First-principles data

LaCuCoP2 in I-4m2 / HSEsol / density of states N(E) averaged over approximately E$_{F}$ ± 0.2 eV: 0.336 states/eV per atom
MoRh$_{5}$Ga$_{4}$(101) surface in #123, 11.3 Å film / HSE06 / density of states N(E) averaged over approximately E$_{F}$ ± 0.2 eV: 0.336 states/eV per atom